Calculated properties

HSE06 run on AlInGaBAs4 in Pm, at 3 GPa finished: computed band gap = 1.0 eV
PBEsol run on InAg₃Sr₂ in #8 (remark: without LO-TO splitting) finished: top optical phonon = 145 cm⁻¹
PBEsol run on Ir₆WZr in #123 finished: resistivity at 300 K = 9 μΩ cm
r²SCAN+D3(BJ) run on YLaLi₂Se₄ in #10 (remark: doubtful) finished: mean electron mass = 0.49 electron masses
PET-MAD-S 1.6 (machine-learned potential) run on Ga₂In₃P₂As₃ in #5 finished: volume = 25 Å³ per atom
SevenNet-l3i5 (machine-learned potential) run on PbSrC₄N₄S₄ in #5 finished: bulk modulus = 22 GPa
HSE12s run on anti-CdCl2-type diyttrium carbide, +1.6% biaxial strain parallel to (0001), zero out-of-plane strain (remark: without LO-TO splitting) finished: top optical phonon = 384 cm⁻¹
r²SCAN run on Pd₃Hf in #221 finished: resistivity at 300 K = 13 μΩ cm